Computed values

Formula  Case  Functional  Remark  Initial-state In 1s binding-energy shift (relative to its element's mean in the defect-free film) [eV]  Initial-state In 1s binding-energy shift (relative to the same atom without the defect) [eV]
amorphous In-Ga-Zn oxide (In:Ga:Zn = 2:1:2)  In atom (bonded to 4 O; to 5 O without the defect; 2.49 Å from the defect) at an O vacancy holding two H (charge +2; as one H on metal and a hydroxyl; the missing O was bonded to 3 In and 1 Ga; nearest metals Ga at 1.8 Å, In at 2.3 Å, In at 2.5 Å, In at 2.5 Å and Ga at 3.6 Å)  r2SCAN meta-GGA  not checked against measurements; a learned potential made the glass; without the cell's charged background, about 0.2 eV higher per unit of positive charge; with the core hole its sign may differ  0.46  0.38